Compound & Symmetry & Theory & Result \\
\hline
La3CoIn & P63/mmc & r²SCAN & C$_{11}$ 66.9 GPa; C$_{12}$ 31.3 GPa; C$_{13}$ 25.8 GPa; C$_{33}$ 85.4 GPa; C$_{44}$ 22.3 GPa \\
Cu(SCN)$_2$ & P$\bar{1}$, No. 2 & r2SCAN+rVV10 & C$_{11}$ 25.5 GPa; C$_{12}$ 17.0 GPa; C$_{13}$ 10.6 GPa; C$_{22}$ 138 GPa; C$_{23}$ 9.4 GPa; C$_{33}$ 23.7 GPa \\